DFT results

Compound & Symmetry & Method & Result \\
\hline
NO2ClF2 & P1 & r2SCAN+D4 & magnetic moment 0.00 μB per atom \\
LiZnI$_5$ & P1 & HSE06 & theoretical band gap 2.52 eV \\